Simulation summary

[r2SCAN+U+rVV10] Li₉ZnFe₁₀Se₁₂S₈ (space group I4̄): shear modulus = 15 GPa, Young's modulus = 39 GPa